Computed values

(2×1) oxygen-covered W(110) surface (½ ML in threefold sites), bis(ethylcyclopentadienyl)ruthenium adsorbed on a full inhibitor layer of aniline (bound by aniline → C6H6N* + ½ H2; 3.5 per nm²), 1.70 nm² cell | rev-vdW-DF2//r2SCAN+rVV10 (remark: not checked against measurements) | molecular adsorption energy (negative if bound) -0.45 eV
H/Ge(100)-(2×1) at one H per dimer atom, reaction MoO2Cl2 → MoO2Cl2* (in which the surface's Ge-Ge bond parts), 1.28 nm² cell | r2SCAN+rVV10 (remark: not checked against measurements) | reaction energy (from the separated reactants to the adsorbed products, with the surface annealed) -0.50 eV
amorphous SiO2 surface bearing 4.1 OH groups per nm², H2 adsorbed on a full inhibitor layer of octylphosphonic acid (bound by OctPO3H2 + OH* → PC8H18O3* + H2O; 4.1 per nm²), 1.45 nm² cell | r2SCAN+rVV10 (remark: one patch of a glass that a learned potential made; the reference surface relaxed to a lower form; the slab has a lower form) | shortest distance from the molecule's H to the surface's O 2.54 Å | net Bader charge of the adsorbed molecule 0.00 e
Mo(110), with half a layer of O in threefold hollows (2×1), tricarbonyl(trimethylenemethane)ruthenium adsorbed on a full inhibitor layer of butanethiol (bound by BuSH → C4H9S* + ½ H2; 5.0 per nm²), 1.82 nm² cell | optB88-vdW//r2SCAN+rVV10 (remark: not checked against measurements) | molecular adsorption energy (negative if bound) -0.73 eV
native cobalt oxide, modelled as wurtzite CoO(0001) with 5.7 bridging OH/nm², reaction O-H* + Hf(NMe2)4 → O-Hf(NMe2)3* + HNMe2 (Hf(NMe2)4 = tetrakis(dimethylamido)hafnium) at a full inhibitor layer of 3-hexyne (bound by hexyne + H* → C6H11*; 2.8 per nm²), 1.40 nm² cell, gas at 10 Pa | transition-state theory on HSE06-D3(BJ)//r2SCAN+rVV10 (remark: not checked against measurements; from a constrained structure, not a true saddle; the final products' energy is unknown; with estimated vibrations) | log10 of the net rate per site in s⁻¹, ignoring competing reactions (150 °C) -51.0 | log10 of the net rate per site in s⁻¹, ignoring competing reactions (250 °C) -42.3 | log10 of the net rate per site in s⁻¹, ignoring competing reactions (350 °C) -36.4
clean TiN (100) facet, reaction [C6H6N]* + AlHMe2 → Me* + [C6H6N]AlHMe* (AlHMe2 = hydridodimethylaluminium) at a full inhibitor layer of aniline (bound by aniline → C6H6N* + ½ H2; 4.5 per nm²), less one molecule per cell,, 1.78 nm² cell, gas at 10 Pa | transition-state theory on rev-vdW-DF2//r2SCAN+rVV10 (remark: not checked against measurements; a lower path may exist; from a constrained structure, not a true saddle; in the adsorbed product the ligand only bridges to the surface; its electronic state is in doubt; the top may be a constrained point on the way into the layer; the top of the way in, as none of the reaction's own was located; with estimated vibrations) | log10 of the reverse rate constant in s⁻¹ (250 °C) 5.4
amorphous HfO2 surface bearing 6.7 OH groups per nm², reaction O-H* + Si3H8 → O-SiH2(SiH3)* + SiH4, 1.19 nm² cell | HSE06-D3(BJ)//r2SCAN+rVV10 (remark: r2SCAN+rVV10 missed its lab check on barriers; one patch of a glass that a learned potential made) | activation barrier (from the adsorbed state) 1.07 eV | transition-state energy (relative to the separated reactants) 0.04 eV
hexagonal-phase La2O3(0001) hydroxylated to 10.0 OH groups/nm², reaction [C4H9S]* + HfCl4 → Cl* + [C4H9S]HfCl3 at a full inhibitor layer of butanethiol (bound by BuSH + OH* → C4H9S* + H2O; 5.8 per nm²), less one molecule per cell,, 1.20 nm² cell | ωB97M-V//r2SCAN+rVV10 (remark: not checked against measurements; from a constrained structure, not a true saddle; other bonds change too; the slab has a lower form; the surface has many forms, and lower ones may exist; the true top may be higher) | transition-state energy (relative to the separated reactants) 0.14 eV | activation barrier (from the adsorbed state) 0.80 eV
clean platinum (111) surface, reaction MoCl5 → MoCl4* + Cl* at a full inhibitor layer of butanethiol (bound by BuSH → C4H9S* + ½ H2; 5.4 per nm²), 1.67 nm² cell | rev-vdW-DF2//r2SCAN+rVV10 (remark: not checked against measurements; the inhibitors move aside, over an unknown barrier) | reaction energy (from the separated reactants to the adsorbed products) 1.16 eV
clean ruthenium (10-10) surface, reaction Hf(NMe2)4 → C8H23HfN4* + H* (by C-H scission; Hf(NMe2)4 = tetrakis(dimethylamido)hafnium) at a full inhibitor layer of aniline (bound by aniline → C6H6N* + ½ H2; 3.3 per nm²), less one molecule per cell,, 0.92 nm² cell | optB88-vdW//r2SCAN+rVV10 (remark: not checked against measurements; its electronic state is in doubt; r2SCAN+rVV10's magnetism here may be an artefact) | transition-state energy (relative to the separated reactants) -0.55 eV | shift of the transition-state energy by the inhibitor (inhibited less uninhibited surface, each at its best site) 3.26 eV | reaction energy (from the separated reactants to the adsorbed products) -1.17 eV
amorphous Al2O3 with 7.2 F per nm², bis(ethylbenzene)molybdenum adsorbed, 2.22 nm² cell | optB88-vdW//r2SCAN+rVV10 (remark: not checked against measurements; a structure isn't fully relaxed; one patch of a glass that a learned potential made; the slab has a lower form) | molecular adsorption energy (negative if bound) -1.43 eV
distorted cubic TaN(100), bare, reaction MoCl5 → MoCl4* + Cl* at a full inhibitor layer of (dimethylamino)trimethylsilane (bound by SiMe3(NMe2) → SiC5H14N* + ½ H2; 1.9 per nm²), less one molecule per cell,, 1.54 nm² cell | optB88-vdW//r2SCAN+rVV10 (remark: not checked against measurements; its electronic state is in doubt; the ideal slab's distortion is peculiar to this cell) | transition-state energy (relative to the separated reactants) -6.43 eV | activation barrier (from the adsorbed state) 0.69 eV | shift of the transition-state energy by the inhibitor (inhibited less uninhibited surface, each at its best site) 0.31 eV | reaction energy (from the separated reactants to the adsorbed products) -7.24 eV
hydroxylated (0001) surface of wurtzite ZnO with 5.6 bridging OH groups per nm², (cyclopentadienyl)tris(dimethylamido)hafnium adsorbed, 1.08 nm² cell | r2SCAN+rVV10 (remark: a lower, reacted state exists; includes a rearrangement of the surface; the adsorbed molecule has a nearly broken bond; the polar slab has an unscreened field) | shortest distance from the molecule's Hf to the surface's O 2.20 Å | shortest distance from the molecule's N to the surface's Zn 2.01 Å | shortest distance from the molecule's N to the surface's H 1.87 Å | elongation of the molecule's most stretched Hf-N bond on adsorption 22 % | net Bader charge of the adsorbed molecule 0.05 e
Si(110):H with one Si–H bond per top-layer atom, reaction Ge2H6 → GeH2(GeH3)* + H* (opening one of the surface's Si-Si bonds), 1.25 nm² cell | rev-vdW-DF2//r2SCAN+rVV10 (remark: not checked against measurements; other bonds change too) | reaction energy (from the separated reactants to the adsorbed products) 0.61 eV
a-MoO3 with 4.1 OH/nm² (Mo native oxide model), reaction C4H9S* + H2 → BuSH + H* at a full inhibitor layer of butanethiol (bound by BuSH + OH* → C4H9S* + H2O; 4.1 per nm²), 1.46 nm² cell, gas at 10 Pa | transition-state theory on rev-vdW-DF2//r2SCAN+rVV10 (remark: r2SCAN+rVV10 missed its lab check on layers' densities and losses; a lower path may exist; one patch of a glass that a learned potential made) | Arrhenius activation energy of the reaction from the adsorbed state (250 °C) 1.40 eV | log10 of the rate constant of the reaction from the adsorbed state in s⁻¹ (250 °C) -3.0 | log10 of the reverse rate constant in s⁻¹ (250 °C) 10.8 | log10 of the reaction probability per collision (250 °C) -16.1
amorphous Si3N4 with 4.3 NH2 and 4.3 NH per nm², reaction Mo(CO)6 → MoC6O6(NH2)* (in which the surface's Si-N bond parts, with what it took from the surface in brackets) at a full inhibitor layer of octylphosphonic acid (bound by OctPO3H2 + NH2* → PC8H18O3* + NH3; 4.3 per nm²), less one molecule per cell,, 1.16 nm² cell, gas at 10 Pa | transition-state theory on rev-vdW-DF2//r2SCAN+rVV10 (remark: not checked against measurements; from a constrained structure, not a true saddle; its edge-sharing tetrahedra may be unusually reactive; one patch of a glass that a learned potential made; the final products' energy is unknown; the reference layer relaxed to a lower form; the slab has a lower form; with estimated vibrations) | log10 of the net rate per site in s⁻¹, ignoring competing reactions (150 °C) -49.0 | log10 of the net rate per site in s⁻¹, ignoring competing reactions (250 °C) -39.7 | log10 of the net rate per site in s⁻¹, ignoring competing reactions (350 °C) -33.3